{"formula": "rhombohedral Ba4YMn3O12 (barium yttrium manganese oxide)", "sg": "No. 166", "xc": "r2SCAN+U", "average self-force constant of Ba [N/m]": 72, "average self-force constant of Y [N/m]": 217, "average self-force constant of Mn [N/m]": 390, "average self-force constant of O [N/m]": 164}
{"formula": "orthorhombic LiSr2NH2", "sg": "No. 62", "xc": "r2SCAN", "average self-force constant of Li [N/m]": 58, "average self-force constant of Sr [N/m]": 100, "average self-force constant of N [N/m]": 114, "average self-force constant of H [N/m]": 30}
{"formula": "BiMnS2Cl", "sg": "Pnma", "xc": "r2SCAN", "average self-force constant of Bi [N/m]": 113, "average self-force constant of Mn [N/m]": 66, "average self-force constant of S [N/m]": 107, "average self-force constant of Cl [N/m]": 47}
{"formula": "dwornikite (NiSO4·H2O)", "xc": "r2SCAN+U", "average self-force constant of Ni [N/m]": 205, "average self-force constant of H [N/m]": 244, "average self-force constant of S [N/m]": 1236, "average self-force constant of O [N/m]": 414}
{"formula": "NaMnSb", "sg": "P4/nmm", "xc": "r2SCAN", "average self-force constant of Na [N/m]": 25, "average self-force constant of Mn [N/m]": 85, "average self-force constant of Sb [N/m]": 99}
{"formula": "tetragonal Al2SiO", "sg": "No. 122", "xc": "r2SCAN", "average self-force constant of Al [N/m]": 159, "average self-force constant of Si [N/m]": 186, "average self-force constant of O [N/m]": 137}
{"formula": "CsRbZnBr4", "sg": "P21/m", "xc": "r2SCAN+rVV10", "average self-force constant of Cs [N/m]": 21, "average self-force constant of Rb [N/m]": 27, "average self-force constant of Zn [N/m]": 117, "average self-force constant of Br [N/m]": 55}
{"formula": "ZnSc2Se4", "sg": "Fd-3m", "xc": "r2SCAN", "average self-force constant of Zn [N/m]": 81, "average self-force constant of Sc [N/m]": 120, "average self-force constant of Se [N/m]": 111}
{"formula": "tetragonal PdInTaO6 (palladium indium tantalum oxide)", "sg": "No. 102", "xc": "r2SCAN", "average self-force constant of Pd [N/m]": 577, "average self-force constant of In [N/m]": 274, "average self-force constant of Ta [N/m]": 404, "average self-force constant of O [N/m]": 232}
{"formula": "beta-PtO2", "xc": "r2SCAN", "average self-force constant of Pt [N/m]": 648, "average self-force constant of O [N/m]": 297}
{"formula": "ordered inverse spinel Mg2MnO4", "xc": "r2SCAN+U", "average self-force constant of Mg [N/m]": 196, "average self-force constant of Mn [N/m]": 489, "average self-force constant of O [N/m]": 238}
{"formula": "Sr3Mn2O6", "sg": "R-3c", "xc": "r2SCAN+U", "average self-force constant of Sr [N/m]": 133, "average self-force constant of Mn [N/m]": 288, "average self-force constant of O [N/m]": 157}
{"formula": "monoclinic VO2 (vanadium oxide)", "sg": "No. 12", "xc": "r2SCAN+U", "average self-force constant of V [N/m]": 399, "average self-force constant of O [N/m]": 231}
{"formula": "BaMn2O4", "sg": "P21/m", "xc": "r2SCAN+U", "average self-force constant of Ba [N/m]": 109, "average self-force constant of Mn [N/m]": 314, "average self-force constant of O [N/m]": 176}
{"formula": "cubic Au3TaTe4 (gold tantalum telluride)", "sg": "No. 215", "xc": "r2SCAN+rVV10", "average self-force constant of Au [N/m]": 84, "average self-force constant of Ta [N/m]": 222, "average self-force constant of Te [N/m]": 140}
{"formula": "rhombohedral Sc5Hf3N8 (scandium hafnium nitride)", "sg": "No. 166", "xc": "r2SCAN", "average self-force constant of Sc [N/m]": 220, "average self-force constant of Hf [N/m]": 279, "average self-force constant of N [N/m]": 209}
{"formula": "NbO(PO4)", "sg": "P4/n", "xc": "r2SCAN", "average self-force constant of Nb [N/m]": 599, "average self-force constant of P [N/m]": 987, "average self-force constant of O [N/m]": 345}
{"formula": "PdP2O7", "sg": "P21/c", "xc": "r2SCAN", "average self-force constant of Pd [N/m]": 621, "average self-force constant of P [N/m]": 920, "average self-force constant of O [N/m]": 367}
{"formula": "orthorhombic Be2PN3", "sg": "No. 36", "xc": "r2SCAN", "average self-force constant of Be [N/m]": 228, "average self-force constant of P [N/m]": 788, "average self-force constant of N [N/m]": 441}
{"formula": "rhombohedral ZnWF6 (zinc tungsten fluoride)", "sg": "No. 148", "xc": "r2SCAN+U", "average self-force constant of Zn [N/m]": 167, "average self-force constant of W [N/m]": 612, "average self-force constant of F [N/m]": 122}
{"formula": "MnAlF5", "sg": "C2/c", "xc": "r2SCAN+U", "average self-force constant of Mn [N/m]": 155, "average self-force constant of Al [N/m]": 398, "average self-force constant of F [N/m]": 148}
{"formula": "tetragonal In4GeS3", "sg": "No. 139", "xc": "r2SCAN", "average self-force constant of In [N/m]": 63, "average self-force constant of Ge [N/m]": 89, "average self-force constant of S [N/m]": 55}
{"formula": "trigonal Zn5SeS4", "sg": "No. 156", "xc": "r2SCAN", "average self-force constant of Zn [N/m]": 110, "average self-force constant of Se [N/m]": 158, "average self-force constant of S [N/m]": 148}
{"formula": "C4H10N2O10Zn", "sg": "C2/c", "xc": "r2SCAN+rVV10", "average self-force constant of N [N/m]": 936, "average self-force constant of H [N/m]": 240, "average self-force constant of Zn [N/m]": 147, "average self-force constant of C [N/m]": 812, "average self-force constant of O [N/m]": 434}